Within LAK on r²SCAN geometries, a Zn atom (bonded to 4 O; 2.98 Å from the defect) at an O vacancy (charge 0; the missing O was bonded to 1 In, 1 Ga and 1 Zn; nearest metals Ga at 1.4 Å, Zn at 1.8 Å, In at 2.2 Å, Zn at 3.0 Å and In at 3.5 Å) in reduced-density amorphous InGaZnO₄ (ρ = 5.24 g cm⁻³) (remark: such values missed their lab check; a learned potential made the glass) is found to have a ⁶⁷Zn NMR quadrupolar coupling parameter C_Q of 25.7 MHz.